Simulation summary

Formula & Case & Theory & Remark & Mean initial-state ΔE$_{B}$(O 1s) relative to the same atoms with no defect [eV] \\
\hline
InGaZnO$_{4}$ in the amorphous state & 13 O atoms (those within 4 Å of the defect) at an O vacancy holding one H (charge +1; as H on metal; the missing O was bonded to 2 In and 2 Zn; nearest metals Zn at 1.9 Å, In at 2.0 Å, In at 2.4 Å, Zn at 2.5 Å and Zn at 3.8 Å) & DFT-r2SCAN & not checked against measurements; a learned potential made the glass; without the cell's charged background, about 0.2 eV higher per unit of positive charge & 0.14 \\